Simulation summary

Q: What does LAK give for Ti4AlGeC2 [P-6m2] (under -1.2% of biaxial strain in the (0001) plane (on the ordered crystal's own axes))?
A: The near-Fermi-level density of states (DOS, window half-width ≈ 0.4 eV) is 0.368 states/eV per atom.

Task: estimate the GGA-PBEsol result for As(Se) (10-fold site) in Y2Se2HI [No. 25] (1 out of 8) (remark: doubtful: the moment doesn't fit the electron count, so bands are partly filled on this k-mesh).
Answer: theoretical occupied-unoccupied gap 0.000 eV

Task: estimate the PET-OMAD-S (machine-learned potential) result for InGaS3 [No. 161].
Answer: stiffness matrix element C44 15.81 GPa, ν_H 0.352, polycrystalline longitudinal elastic wave velocity v_l 4.932 km s⁻¹, transverse acoustic velocity v_T in polycrystalline form 2.359 km s⁻¹ and Debye temperature from elastic constants 291.4 K

Q: What does GGA-PBE give for Mg(i)^{×} in MgO [No. 223] (cell size N_atoms = 24)?
A: The maximum atomic displacement in the host lattice is 0.010 Å.

Q: What does GGA-PBE give for the (010) surface of ZrTiSi2 [Pmc21] (5.1 Å film)?
A: The electron work function is 3.91 eV.

Task: estimate the PET-OMat-S (machine-learned potential) result for InGa2Sb3(11-20) surface [No. 156] (8.8-Å-thick slab).
Answer: γ_surf 0.38 J/m2

Q: What does GGA-PBEsol give for Cl(O) (site 2 of 6) in ordered Sn0.5Si0.5O2 [No. 3] (dopant: Cl, 8.33%)?
A: The unit cell dimension a is 6.032 Å, the unit cell dimension b is 5.374 Å, the unit-cell edge length c is 8.870 Å, the average bond length at the dopant site (2 nearest neighbors) is 2.235 Å and the ΔV/V (per-atom volumes) is 11.78 %.

Q: What does GGA-PBE give for the (110) surface of rock-salt ZrN [Fm-3m] (8.1 Å film)?
A: The electron work function is 2.94 eV.
Experimentally, ZrN (Fm-3m) has a work function of 3.9 eV.